Formula & Symmetry & System & Method & Computed energy band gap [eV] \\
\hline
PdNi4 & R-3m & (10-11) surface, 6.6 Å film & GGA-PBEsol & 0.00 \\
NbVO$_{4}$ & P-42$_{1}$m, tetragonal & - & GGA-PBEsol & 0.00 \\